Simulation summary

We ran a collision-limit estimate on ωB97M(2)//PBE0-D3(BJ) on the gas-phase reaction AsH2(NHMe) → AsH2 + NHMe (remark: not checked against measurements) and found that its upper-bound log10 k(p→∞) at 200 °C, with k in s⁻¹ is -9.7, its upper-bound log10 k(p→∞) at 300 °C, with k in s⁻¹ is -4.8 and its upper-bound log10 k(p→∞) at 400 °C, with k in s⁻¹ is -1.4. When the gas-phase reaction AsCl2(OtBu) → AsCl2 + OtBu is calculated with a collision-limit estimate on r2SCAN-D4//PBE0-D3(BJ) (remark: not checked against measurements), the upper-bound log10 k(p→∞) at 200 °C, with k in s⁻¹ is -11.8, the upper-bound log10 k(p→∞) at 300 °C, with k in s⁻¹ is -6.3 and the upper-bound log10 k(p→∞) at 400 °C, with k in s⁻¹ is -2.5. We ran a collision-limit estimate on CCSD(T)//PBE0-D3(BJ) on the gas-phase reaction ZrCp(OEt)3 → ZrCp(OEt)2 + OEt (remark: not checked against measurements) and found that its upper-bound log10 k(p→∞) at 200 °C, with k in s⁻¹ is -29.5, its upper-bound log10 k(p→∞) at 300 °C, with k in s⁻¹ is -20.8 and its upper-bound log10 k(p→∞) at 400 °C, with k in s⁻¹ is -14.6. When the gas-phase reaction TiCpBr3 → TiCpBr2 + Br is calculated with a collision-limit estimate on ωB97M(2)//PBE0-D3(BJ) (remark: not checked against measurements), the upper-bound log10 k(p→∞) at 200 °C, with k in s⁻¹ is -16.5, the upper-bound log10 k(p→∞) at 300 °C, with k in s⁻¹ is -10.7 and the upper-bound log10 k(p→∞) at 400 °C, with k in s⁻¹ is -6.6. We ran a collision-limit estimate on ωB97M-V//PBE0-D3(BJ) on the gas-phase reaction LaCl2(NEt2) → LaCl2 + NEt2 (remark: not checked against measurements) and found that its upper-bound log10 k(p→∞) at 200 °C, with k in s⁻¹ is -22.3, its upper-bound log10 k(p→∞) at 300 °C, with k in s⁻¹ is -15.1 and its upper-bound log10 k(p→∞) at 400 °C, with k in s⁻¹ is -10.1. We ran a collision-limit estimate on r2SCAN-D4//PBE0-D3(BJ) on the gas-phase reaction [ZnCl2]2 → 2 ZnCl2 (remark: not checked against measurements) and found that its upper-bound log10 k(p→∞) at 200 °C, with k in s⁻¹ is 6.5, its upper-bound log10 k(p→∞) at 300 °C, with k in s⁻¹ is 8.3 and its upper-bound log10 k(p→∞) at 400 °C, with k in s⁻¹ is 9.5. When the gas-phase reaction TeH → Te + H is calculated with a collision-limit estimate on ωB97M(2)//PBE0-D3(BJ) (remark: not checked against measurements; spin-orbit coupling is treated only roughly), the upper-bound log10 k(p→∞) at 200 °C, with k in s⁻¹ is -15.2, the upper-bound log10 k(p→∞) at 300 °C, with k in s⁻¹ is -9.9 and the upper-bound log10 k(p→∞) at 400 °C, with k in s⁻¹ is -6.2. When the gas-phase reaction Sn(Me-amd)2 → Sn(Me-amd) + Me-amd (Me-amd: N,N'-dimethylacetamidinato) is calculated with a collision-limit estimate on r2SCAN-D4//PBE0-D3(BJ) (remark: not checked against measurements), the upper-bound log10 k(p→∞) at 200 °C, with k in s⁻¹ is -11.2, the upper-bound log10 k(p→∞) at 300 °C, with k in s⁻¹ is -5.8 and the upper-bound log10 k(p→∞) at 400 °C, with k in s⁻¹ is -1.9. We ran a collision-limit estimate on ωB97M(2)//PBE0-D3(BJ) on the gas-phase reaction SnCl3(NHEt) → SnCl3 + NHEt (remark: not checked against measurements) and found that its upper-bound log10 k(p→∞) at 200 °C, with k in s⁻¹ is -11.9, its upper-bound log10 k(p→∞) at 300 °C, with k in s⁻¹ is -6.4 and its upper-bound log10 k(p→∞) at 400 °C, with k in s⁻¹ is -2.6. We ran a collision-limit estimate on r2SCAN-D4//PBE0-D3(BJ) on the gas-phase reaction SnCpMe3 → SnCpMe2 + Me (remark: not checked against measurements) and found that its upper-bound log10 k(p→∞) at 200 °C, with k in s⁻¹ is -9.8, its upper-bound log10 k(p→∞) at 300 °C, with k in s⁻¹ is -4.9 and its upper-bound log10 k(p→∞) at 400 °C, with k in s⁻¹ is -1.4. We ran a collision-limit estimate on CCSD(T)//PBE0-D3(BJ) on the gas-phase reaction TaCl5(PH3) → TaCl5 + PH3 (remark: not checked against measurements) and found that its upper-bound log10 k(p→∞) at 200 °C, with k in s⁻¹ is 10.8, its upper-bound log10 k(p→∞) at 300 °C, with k in s⁻¹ is 11.9 and its upper-bound log10 k(p→∞) at 400 °C, with k in s⁻¹ is 12.7. When the gas-phase reaction GeMe3(SiH3) → GeMe2(SiH3) + Me is calculated with a collision-limit estimate on CCSD(T)//PBE0-D3(BJ) (remark: not checked against measurements), the upper-bound log10 k(p→∞) at 200 °C, with k in s⁻¹ is -16.8, the upper-bound log10 k(p→∞) at 300 °C, with k in s⁻¹ is -10.6 and the upper-bound log10 k(p→∞) at 400 °C, with k in s⁻¹ is -6.3. We ran a collision-limit estimate on ωB97M-V//PBE0-D3(BJ) on the gas-phase reaction InMe2Ph → InMe2 + Ph (remark: not checked against measurements) and found that its upper-bound log10 k(p→∞) at 200 °C, with k in s⁻¹ is -15.6, its upper-bound log10 k(p→∞) at 300 °C, with k in s⁻¹ is -9.5 and its upper-bound log10 k(p→∞) at 400 °C, with k in s⁻¹ is -5.2. We ran a collision-limit estimate on PBE0-D3(BJ) on the gas-phase reaction Cu(C5Me5) → Cu + C5Me5 (remark: not checked against measurements) and found that its upper-bound log10 k(p→∞) at 200 °C, with k in s⁻¹ is 0.0, its upper-bound log10 k(p→∞) at 300 °C, with k in s⁻¹ is 3.1 and its upper-bound log10 k(p→∞) at 400 °C, with k in s⁻¹ is 5.2. When the gas-phase reaction GaCl2(SMe) → GaCl2 + SMe is calculated with a collision-limit estimate on ωB97M-V//PBE0-D3(BJ) (remark: not checked against measurements), the upper-bound log10 k(p→∞) at 200 °C, with k in s⁻¹ is -16.2, the upper-bound log10 k(p→∞) at 300 °C, with k in s⁻¹ is -10.1 and the upper-bound log10 k(p→∞) at 400 °C, with k in s⁻¹ is -5.9. When the gas-phase reaction W(C6H6)2 → W(C6H6) + C6H6 is calculated with a collision-limit estimate on CCSD(T)//PBE0-D3(BJ) (remark: not checked against measurements; a ground state's spin is unsure), the upper-bound log10 k(p→∞) at 200 °C, with k in s⁻¹ is -24.4, the upper-bound log10 k(p→∞) at 300 °C, with k in s⁻¹ is -16.7 and the upper-bound log10 k(p→∞) at 400 °C, with k in s⁻¹ is -11.3.